Simulation summary

1. Ba2TlPCl2 (P-6m2), (11-20) surface, 4.4 Å film: r2SCAN surface energy γ 0.36 J/m^2
2. TaAgPt3 (Cm): r2SCAN calculated bandgap 0.00 eV
3. Cu2Te (Cmcm), sheet, 2 layers: r2SCAN+D3(BJ) cleaving energy 0.79 J/m^2
4. Sc3SeS2 (No. 71): r2SCAN+SOC DOS near E_F (about ±0.2 eV) 0.535 states/eV per atom
5. In2Ga2BAs5 (R3m): HSE06 DOS near E_F (about ±0.4 eV) 0.035 states/eV per atom
6. PbBaO2 (No. 26): rev-vdW-DF2 m_e* 0.63 m_e
7. Li2RaSiS4 (I-42m), (100) surface, 9.9 Å film: N12 E_vac − E_CBM 2.79 eV
8. SnY3Te2 (No. 12), bismuth-for-yttrium substitution (Bi_Y) (site 2 of 2), 1 in 15: LDA (remark: doubtful: it includes the strain energy of another functional's geometry) substitution energy E_sub 2.76 eV